First-principles data

We ran r2SCAN+rVV10 on Fm-3m MgO(100) on Fd-3m CoCr2O4(100) and found that its minimum atom–atom distance between film and substrate is 1.98 Å and its interfacial dipole energy is -1.07 eV. We ran r2SCAN on crystalline W3HfN4 on amorphous HfO2 with 4.5 O/nm² between them (remark: a learned potential made the glass; this method failed its lab check) and found that its effective work function of the metal on the dielectric is 4.498 eV.